{"compound": "TiN(100) (clean surface)", "system": "reaction Ru(C6H6)(chd) → Ru(chd)* + C6H6* (Ru(C6H6)(chd) = (benzene)(1,3-cyclohexadiene)ruthenium) at a full inhibitor layer of butanethiol (bound by BuSH → C4H9S* + ½ H2; 5.6 per nm²), less one molecule per cell,, lateral cell area 1.78 nm², under 10 Pa of gas", "method": "transition-state theory on r²SCAN+rVV10", "remark": "not checked against measurements; from a constrained structure, not a true saddle; its electronic state is in doubt; the final products' energy is unknown; the inhibitors move aside, over an unknown barrier; the reference layer relaxed to a lower form; with estimated vibrations", "log10(net TOF / s⁻¹) at 150 °C, without competing reactions": -45.8, "log10(net TOF / s⁻¹) at 250 °C, without competing reactions": -37.2, "log10(net TOF / s⁻¹) at 350 °C, without competing reactions": -31.4}
{"compound": "monoclinic (P21/c) Hf0.5Zr0.5O2 with Se on 3.12% of the anion sites", "system": "stress-free, one quasi-random Hf16Zr16O62Se2 cell", "method": "LDA", "remark": "not checked against measurements", "mean optical dielectric constant": 5.56}
{"compound": "Si₀.₅Ge₀.₅(100)(2×1) with two H per dimer (one on each atom)", "system": "etch step (*Ge)(*GeH)(*Si)Si(OH) + H2O(g) + H2O(g) → (*GeH)(*Si)Si(OH)2 + *GeH + H2O(g) (H2O breaking the Si-Ge back bond, with a second H2O as the proton's relay), reacting Si initially bonded to O (1.66 Å), Si (2.36 Å), Ge (2.40 Å) and Ge (2.47 Å), breaking the 2.40 Å bond, cell area 1.22 nm²", "method": "RPBE//r²SCAN+rVV10", "remark": "r2SCAN+rVV10 missed its lab check on barriers; one random arrangement of the alloy", "intrinsic activation barrier (referenced to the adsorbed reactants) [eV]": 1.76, "relative TS energy (separated reactants = 0) [eV]": 1.54, "activation energy of the reverse reaction starting from the adsorbed products [eV]": 1.16}
{"compound": "short-circuited capacitor of tetragonal P4mm BaTiO₃(001) with Rh-terminated RhAl(001) electrodes", "system": "single-domain BaO-terminated slab, 17 cation layers thick, CsCl-type RhAl constrained to the slab's in-plane lattice, abrupt contacts", "method": "RPBE on r²SCAN+rVV10 geometries", "remark": "the same calculation in HSE06 missed its lab check; the electrode is strained by up to 5.7%", "Φn (P pointing away from the interface) [eV]": 0.37, "conduction-band offset from the electrode Fermi level (P toward the interface) [eV]": 0.43, "hole barrier height for polarization directed away from the interface [eV]": 1.54, "hole injection barrier at the electrode to which the polarization points [eV]": 1.48}
{"compound": "gaseous CF3C(O)CCOH", "system": "10 Pa mixed with 100 Pa of N₂", "method": "unimolecular rate theory on ωB97M-V//PBE0-D3(BJ)", "remark": "this method missed its lab check on main-group rates; faster routes may be missing", "log10(k_max / s⁻¹) for total one-step unimolecular decomposition at 100 °C, with k_max an upper bound": -23.6, "log10(k_max / s⁻¹) for total one-step unimolecular decomposition at 200 °C, with k_max an upper bound": -14.6, "log10(k_max / s⁻¹) for total one-step unimolecular decomposition at 300 °C, with k_max an upper bound": -8.7, "log10(k_max / s⁻¹) for total one-step unimolecular decomposition at 400 °C, with k_max an upper bound": -4.6, "T at which k_uni,max = 0.01 s⁻¹ (upper bound, all one-step unimolecular decomposition channels) [°C]": 485}
{"compound": "the gas-phase dissociation TaO(OMe)⁻ → TaO⁻ + OCH3", "method": "ωB97M-V//ωB97X-D3(BJ)", "remark": "not checked against measurements", "0 K dissociation energy [eV]": 4.83}
{"compound": "amorphous Al₂O₃ surface bearing 7.2 OH groups per nm²", "system": "reaction Zr(NMe2)4 → Zr(NMe2)3* + NMe2* (Zr(NMe2)4 = tetrakis(dimethylamido)zirconium), simulation cell cross-section 1.11 nm²", "method": "ωB97M-V//r²SCAN+rVV10", "remark": "r2SCAN+rVV10 missed its lab check on barriers; crowded by its periodic images; one patch of a glass that a learned potential made; other bonds change too; the saddle may be that of another motion; the slab has a lower form", "ETS − E(separated reactants) [eV]": -1.22}
{"compound": "gaseous TiCl4(NCMe)⁺", "system": "doublet, cation of: (acetonitrile)tetrachlorotitanium", "method": "ωB97X-D3(BJ)", "widest Cl–Ti–N angle [degrees]": 150}
{"compound": "D022 Al3Ti", "space_group": "I4/mmm", "system": "r2SCAN structure", "method": "GGA-PBEsol", "Sharvin conductance per unit area through the (001) plane [×10¹⁵ S/m²]": 0.498, "Sharvin conductance per unit area through the (100) plane [×10¹⁵ S/m²]": 0.548, "Sharvin conductance per unit area through the (110) plane [×10¹⁵ S/m²]": 0.489, "Sharvin conductance per unit area through the (101) plane [×10¹⁵ S/m²]": 0.543, "Sharvin conductance per unit area through the (111) plane [×10¹⁵ S/m²]": 0.500}
{"compound": "cleavage of the SiH-Si bond beneath the dimer of the H-capped Si9 cage model of Si(100) by OH⁻ in water", "system": "3 additional explicit water molecules, 1 M etchant, associative mechanism", "method": "LC-ωPBE-D3(BJ)/SMD//B3LYP-D4", "remark": "this method missed its lab check", "Gibbs free energy barrier at 25 °C (largest rise from the reactants or any preceding minimum) [kJ mol⁻¹]": 70.8, "log10(k_Eyring/s⁻¹) per bond at 25 °C with 1 mol/L etchant": 0.4}
{"compound": "amorphous multicomponent oxide with In, Ga and Zn cations in a mole ratio of 2:1:3", "system": "O atom (bonded to 3 In and 1 Zn; 2.81 Å from the defect) at an O vacancy (charge 0; the missing O was bonded to 2 In and 1 Zn; nearest metals Zn at 1.7 Å, In at 1.9 Å, In at 2.1 Å, In at 3.3 Å and Zn at 3.5 Å)", "method": "r²SCAN", "remark": "not checked against measurements; a learned potential made the glass; it may ionize in a larger cell; with the core hole its sign may differ", "O 1s BE shift (initial state only) vs. mean O BE of the defect-free film [eV]": 0.17, "initial-state O 1s core-level binding energy shift relative to the same atom in the defect-free structure [eV]": 0.17}
{"compound": "rutile TiO2 with 1 Ge for Ti in 8 formula units", "system": "(101) film clamped to the lattice of MoO2, space group P1, the ideal rutile cell's axes", "method": "r²SCAN+rVV10", "remark": "not checked against measurements", "unit cell parameter a [Å]": 4.630, "b-axis length [Å]": 4.848, "unit-cell dimension c [Å]": 2.912, "unit-cell volume per formula unit (V/Z) [Å³]": 32.65, "largest absolute difference between a cell angle and 90° [degrees]": 2.8}
{"compound": "SiOCN (amorphous, 11 at% H, model formula Si₄₀O₄₀N₁₈C₁₀H₁₄)", "system": "reaction Si-O + H2 → Si-H + H-O of one molecule with one Si-O bond, at one 1.66 Å bond picked for a low product, with the attacked Si bonded to 2 O, 1 N and 1 C, and the leaving O to 2 Si at an angle of 172° to the bond", "method": "transition-state theory on r²SCAN+rVV10", "remark": "not checked against measurements; the glass is a bond-switching model; no tunnelling or back reaction", "base-10 logarithm of the ZPE-inclusive rate prefactor in s⁻¹ at 25 °C": 12.1, "base-10 logarithm of the unimolecular rate constant in s⁻¹ for reaction of the pre-reactive complex at 400 °C": -4.0, "base-10 logarithm of the per-bond reaction rate in s⁻¹ under equilibrium with the gas phase (p = 1 bar, T = 400 °C)": -10.0, "base-10 logarithm of the ZPE-inclusive rate prefactor in s⁻¹ at 400 °C": 11.9, "base-10 logarithm of the unimolecular rate constant in s⁻¹ for reaction of the pre-reactive complex at 900 °C": 2.6, "base-10 logarithm of the per-bond reaction rate in s⁻¹ under equilibrium with the gas phase (p = 1 bar, T = 900 °C)": -2.9}
{"compound": "OH/NH-covered β-Si₃N₄(0001), with 6.0 OH nm⁻² and 6.0 NH nm⁻²", "system": "reaction O-H* + SiMe3(NMe2) → O-SiMe3* + HNMe2 (SiMe3(NMe2) = (dimethylamino)trimethylsilane), lateral cell area 1.50 nm², under 10 Pa of gas", "method": "transition-state theory on ωB97M-V//r²SCAN+rVV10", "remark": "not checked against measurements; the slab has a lower form", "Arrhenius activation energy of the gaseous product's desorption step, 250 °C [eV]": 0.41, "decadic logarithm of the rate constant for release of the gaseous product from the surface in s⁻¹ at 250 °C": 12.4}
{"compound": "reaction Ru(CH3)Cp(CO)2* → Ru(cyclo[CCHCHCHCH])(CH3)(CO)2* + H* on Ru(0001)", "method": "harmonic transition-state theory on r²SCAN+rVV10//rev-vdW-DF2", "remark": "the same calculation in rev-vdW-DF2 missed its lab check on barriers; it probably has a faster way to split", "log10 kf(200 °C) in s⁻¹": 12.0, "log10 kf(300 °C) in s⁻¹": 12.1, "log10 kf(400 °C) in s⁻¹": 12.2, "base-10 logarithm of the per-site reverse rate constant in s⁻¹ at 300 °C and unit coverages": -3.7, "log10 of the reaction probability per gas-surface collision at 300 °C": 0.0}
{"compound": "gas-phase reaction WF6 + HOSiH2OSiH2OH → W(OSiH2OSiH2OH)F5 + HF", "system": "second reactant: a molecular model of a pair of neighbouring silanols; surface modeled: silica", "method": "PW6B95-D3(BJ)//ωB97X-D3(BJ)", "remark": "not checked against measurements; a proton relay through the neighboring OH wasn't searched, and can be far lower", "activation enthalpy ΔH‡ at 298 K for the singlet pathway from isolated reactants [kJ mol⁻¹]": 45.4}